Calculated properties

Q: What does r²SCAN give for silicon substituted for titanium at the (101) twin boundary in C54-structured TiSi2 (one antisite atom per 0.80 nm², with a the shortest axis and c the longest) (remark: not checked against measurements)?
A: The segregation energy from a substitutional site in bulk TiSi2 (negative if bound) (most stable site) is -0.54 eV.